Within PBEsol, F at the Σ7 (21-30)[0001] symmetric tilt grain boundary in hcp Ru (one solute atom per 0.61 nm²) (remark: the same calculation in r2SCAN missed its lab check) is found to have a segregation energy from a substitutional site in bulk Ru (negative if bound) (most stable site) of -2.23 eV. An In atom (bonded to 6 O; 2.98 Å from the defect) at an O vacancy holding two H (charge 0; as two H on metals; the missing O was bonded to 2 In and 1 Zn; nearest metals Zn at 1.9 Å, In at 2.0 Å, In at 2.1 Å, In at 3.1 Å and In at 3.4 Å) in amorphous indium-zinc oxide (1:1 In:Zn) was studied in HSE06 on r²SCAN geometries (remark: such values missed their lab check, which had only other elements; a learned potential made the glass; includes a lasting rearrangement of the glass), where its quadrupole coupling C_Q of ¹¹⁵In equals 110 MHz. An In atom (bonded to 6 O at 2.11 to 2.62 Å) in low-density amorphous InGaZnO4 (5.53 g/cm³) (quenched sample no. 7, free of defects) was studied in r²SCAN with semicore states (remark: such values missed their lab check, which had only other elements; a learned potential made the glass), where its quadrupole coupling C_Q of ¹¹⁵In equals -101 MHz. The reaction O-H* + HfCl4 → O-HfCl3* + HCl at a full inhibitor layer of 2,2,6,6-tetramethyl-3,5-heptanedione (enol) (bound by Hthd + OH* → C11H19O2* + H2O; 1.4 per nm²) on a-SiO2 (4.1 OH/nm²) (supercell area of 1.45 nm²) was studied in r²SCAN+rVV10 (remark: not checked against measurements; one patch of a glass that a learned potential made; the reference layer relaxed to a lower form; the slab has a lower form), where its reaction energy (from the separated reactants to the adsorbed products) equals -0.57 eV and its reaction energy (from the separated reactants to the separated products) equals -0.73 eV. CsCl-type ScRh (crystal structure from r2SCAN) was studied in PBEsol, where its ballistic conductance per area (across the (001) plane) equals 0.446 ×10¹⁵ S/m², its ballistic conductance per area (across the (110) plane) equals 0.465 ×10¹⁵ S/m² and its ballistic conductance per area (across the (111) plane) equals 0.471 ×10¹⁵ S/m². the gas-phase reaction Ru(EtCp)(dmpd) + H2O → Ru(dmpd)(OH) + EtCpH (dmpd: 2,4-dimethylpentadienyl) was studied in transition-state theory on CCSD(T)//PBE0-D3(BJ) (remark: not checked against measurements; the saddle lies below the separated products; the barrier from the reactants' complex may be much higher), where its log10 of the rate per molecule in s⁻¹ under 100 Pa of the co-reactant (200 °C) equals -18.3, its log10 of the rate per molecule in s⁻¹ under 100 Pa of the co-reactant (300 °C) equals -14.7 and its log10 of the rate per molecule in s⁻¹ under 100 Pa of the co-reactant (400 °C) equals -12.2. The initial uptake of MoCl5 with no inhibitor on Ru(0001), with a full layer of H in fcc hollows versus amorphous SiO2 with 4.1 OH per nm² (precursor gas at 10 Pa) was studied in transition-state theory on rev-vdW-DF2//r²SCAN+rVV10 (no better than guessing on published processes) (remark: this method missed its lab check on sticking probabilities; first steps on ideal surfaces, not a film's selectivity; one patch of a glass that a learned potential made; the limits are for a further step that takes 1 s or no time; the slab has a lower form; this approach missed its lab check on selectivity; uptake on SiO2 may be too low), where its lower limit of log10 of the uptake rate on H-covered Ru over that on SiO2 (250 °C) equals -9.4, its lower limit of log10 of the uptake rate on H-covered Ru over that on SiO2 (400 °C) equals -10.0, its lower limit of log10 of the uptake rate on H-covered Ru over that on SiO2 (550 °C) equals -10.4, its upper limit of log10 of the uptake rate on H-covered Ru over that on SiO2 (250 °C) equals -2.0, its upper limit of log10 of the uptake rate on H-covered Ru over that on SiO2 (400 °C) equals -1.7 and its upper limit of log10 of the uptake rate on H-covered Ru over that on SiO2 (550 °C) equals -1.5. Within r²SCAN-D4/SMD//B3LYP-D4, HF2⁻ attack on an YCl2(H2O)-OY(OH)2(H2O) cluster representing Y2O3 with Y–O bond rupture in aqueous medium (3 extra explicit H2O, [etchant] = 1 M, incoming ligand coordinates to the metal first) (remark: this method missed its lab check; includes the metal's uptake of water; the metal may hold too few waters; forms with a further bridge, which can be much lower, were left out) is found to have a Gibbs energy of the third intermediate relative to the separated reactants (with the bond whole and a new group other than water on the metal, 25 °C) of -133.6 kJ/mol, a Gibbs energy of the fourth transition state relative to the separated reactants (Y-O breaks, 25 °C) of -119.2 kJ/mol and a Gibbs energy of the product complex relative to the separated reactants (25 °C) of -124.7 kJ/mol.